At the rev-vdW-DF2 level, the CHCHCHCHCHCH adsorbate on Rh(111) shows a shortest C-Rh distance (adsorbate C, surface Rh) of 2.04 Å and a maximum C-C bond length within the adsorbate of 1.46 Å.